α-cristobalite SiO2(101) with 4.9 Si-H per nm², etch step (*O)3SiH + HCl(g) → (*O)2SiHCl + *OH (HCl breaking the Si-O back bond), 1.63 nm² cell
functional: r2SCAN+rVV10
remark: so low a frequency is only rough
lower bound on the imaginary frequency of the transition state: 73 1/cm

H-passivated Si(001)-(2×1), reaction GeH4(g) + H* → GeH3* + H2(g) (exchange with a surface group; the molecule's Ge atom gives one of its own H atoms to the leaving group, and takes the surface's) at a surface Si atom, 2.36 nm² supercell
functional: rev-vdW-DF2//r2SCAN+rVV10
remark: not checked against measurements
surface reaction barrier from the adsorbed reactant, E_act: 1.94 eV
transition state energy with respect to the isolated reactants: 1.74 eV
reverse barrier from the adsorbed products: 2.12 eV
overall energy barrier including desorption (largest rise from any state to a later one): 1.94 eV